Calculated properties

Crystal	Space group	System	Functional	Remark	Surface energy [J/m2]
Be4AlSi2C4N	P3m1, trigonal	(01-12) face	r²SCAN	may be polar	2.46
Ca3ScAlSiS8	P21/m, monoclinic	(001) face	r²SCAN	-	0.66
IrPO4	Cmcm, orthorhombic	(221) face	r²SCAN	-	1.60
ReGaSi	Fdd2, orthorhombic	(010) face	r2SCAN+rVV10	-	2.24
Na2ZnSiO4	Pc	(110) surface	r²SCAN	may be polar	0.83
TaNb2Re3	P-3m1, trigonal	(11-20) face	r²SCAN	-	3.25
BaMn3(P2O7)2	P21/c, monoclinic	(010) face	r2SCAN+U	-	0.69
CsTaSb2	I-42d, tetragonal	(301) face	r2SCAN+rVV10	-	0.38
Li4CaMg2Si2N6	C2/m, monoclinic	(100) face	r²SCAN	-	1.21
Sr3Pt2Cu	Pnma, orthorhombic	(102) face	r²SCAN	-	0.64
Zr3Ni2Si3	P-62m, hexagonal	(11-20) face, no spin	r²SCAN	-	1.83
Rb2Zn3O4	C2/c, monoclinic	(110) face	r²SCAN	-	0.42
CrRhO3	R-3, rhombohedral	(01-15) face	r2SCAN+U	-	1.93
WMoO6	P21/c, monoclinic	(010) face	r²SCAN	perhaps lowered by a distortion	0.53
CaAl3	P63/mmc, hexagonal	(10-10) face	r²SCAN	-	0.73
Ca9Ge2S8	P2, monoclinic	(102) face	r²SCAN	-	0.42
Ca8Ga12O25(O2)	R3m	(10-10) surface	r²SCAN	-	1.19
MgAu2	I4/mmm, tetragonal	(103) face	r²SCAN	-	1.03
GeSi3C4	P63mc, hexagonal	(21-30) face	r2SCAN+rVV10	-	2.87
CaPd2Ga2	I4/mmm	(103) surface	r²SCAN	-	0.99
Ti3Au4N2	P-3m1	(0001) surface	r²SCAN	-	0.86
Heusler Fe2TiGe	-	(100) face, no spin	r²SCAN	may be polar	3.21
CuBe4AlO6	P63/mmc, hexagonal	(11-21) face	r2SCAN+U	may be polar	1.73
orthorhombic BeSiN2	Pna21	(210) surface	r²SCAN	may be polar	2.79